{"formula": "CuGaSeTe", "sg": "P4/mmm", "xc": "vdW-DF-C09", "remark": "doubtful: it includes the strain energy of another functional's geometry", "formation energy per atom [eV/atom]": -0.13}
{"formula": "Ce1 Cu1 Ge1 H1", "sg": "P-3m1", "xc": "SevenNet-l3i5+D3(BJ) (machine-learned potential)", "formation energy per atom [eV/atom]": -0.59}
{"formula": "Cd1 Hg1 Se1 Te1", "sg": "Amm2", "xc": "DFT-PBEsol", "formation energy per atom [eV/atom]": -0.20}
{"formula": "VNiSi", "sg": "F-43m", "xc": "DFT-PBEsol", "formation energy per atom [eV/atom]": -0.36}
{"formula": "Ge4 S1 Te3", "sg": "Pm", "xc": "rev-vdW-DF2", "formation energy per atom [eV/atom]": -0.14}
{"formula": "O6 Pb2 Sn1 Ti1", "sg": "I4mm", "xc": "DFT (LDA)", "remark": "doubtful: it includes the strain energy of another functional's geometry", "formation energy per atom [eV/atom]": -2.15}
{"formula": "Pt3B", "sg": "Pnma", "xc": "SCAN", "remark": "doubtful: it includes the strain energy of another functional's geometry", "formation energy per atom [eV/atom]": -0.18}
{"formula": "Al2 Mo1", "sg": "Fm-3m", "xc": "DFT-PBEsol", "formation energy per atom [eV/atom]": 0.50}
{"formula": "Al1 Ga1 In2 O4", "sg": "P-3m1", "xc": "DFT-PBEsol", "formation energy per atom [eV/atom]": -1.89}
{"formula": "Bi1 K1 O6 Ti2", "sg": "C2/m", "xc": "DFT-PBE", "formation energy per atom [eV/atom]": -2.41}
{"formula": "Au2 C1 Na4 S1", "sg": "Amm2", "xc": "PBE+D3(BJ)", "formation energy per atom [eV/atom]": -0.17}
{"formula": "Au2 Cl3 I3 K2", "sg": "Fmm2", "xc": "SevenNet-0 (machine-learned potential)", "formation energy per atom [eV/atom]": -0.93}
{"formula": "Al1 Ga1 In1 P3", "sg": "P3m1", "case": "initialized in form 1 of P3m1", "xc": "SevenNet-0 (machine-learned potential)", "formation energy per atom [eV/atom]": -0.41}
{"formula": "Al1 Ga1 O3", "sg": "R3c", "xc": "DFT-PBEsol", "formation energy per atom [eV/atom]": -2.52}
{"formula": "As1 Co1 Cr1", "sg": "P-62m", "xc": "AM05", "remark": "not the ground state; doubtful: it includes the strain energy of another functional's geometry", "formation energy per atom [eV/atom]": -0.18}
{"formula": "Cd3 In3 Y2", "sg": "P-6m2", "xc": "DFT-PBEsol", "formation energy per atom [eV/atom]": -0.11}